Calculated properties

At the r2SCAN+rVV10 level, the band of the antisymmetric Si-H stretch of SiH3 bonded to Ge (2 modes per cell) at the reacting site after the step Si2H6(g) → SiH3* + SiH3* (at neighbouring atoms of two dimers in one row (bare Si and bare Ge)) on H/Si(001)-(2×1) (fully covered apart from the reacting sites) (cell area 2.4 nm²) (remark: the product may have lower forms) shows an intensity-weighted mean harmonic frequency of 2218 cm-1, an anharmonicity-corrected wavenumber (Morse model) of 2142 cm-1 and a harmonic frequency with H replaced by D of 1603 cm-1.

According to rev-vdW-DF2, the band of the antisymmetric N-H stretch of weakly hydrogen-bonded NH2 bonded to Si (8 modes per cell) on α-cristobalite SiO2(101) with 4.9 NH2 per nm² (1.6 nm² cell) (remark: such values missed their lab check in r2SCAN+rVV10; one of several forms of this termination) has an intensity-weighted mean harmonic frequency of 3486 cm-1.